crystal & space group & system & theory & result \\
\hline
Ga3PAs2 & P63mc & +1.6% biaxial strain in the (10-10) plane & LAK & theoretical smallest direct gap 1.458 eV \\
Cu7Al & R-3m & -2.4% biaxial strain in the (11-20) plane, other dimensions held & PBEsol & mean distance to the nearest neighbour 2.466 Å; shortest distance from Cu to its first shell of neighbours 2.456 Å; longest distance from Cu to its first shell of neighbours 2.581 Å \\